DFT results

amorphous Ta₂O₅ network, reaction Ta-O + HBr → Ta-Br + H-O of one molecule with one Ta-O bond, after reaction at a typical 1.93 Å bond between the Ta under attack (5 O neighbors) and the leaving O (2 Ta neighbors, bond angle 135°) by r2SCAN+rVV10 (remark: a learned potential made the glass; other bonds change too; the molecule falls apart with next to no barrier; the attacked bond doesn't fully break) → Bader atomic charge Q of the attacked tantalum centre 2.89 e, Bader charge of the leaving oxygen -1.28 e, net atomic charge of the molecule's Br from Bader analysis -0.61 e, net Bader charge on the transferring H 0.66 e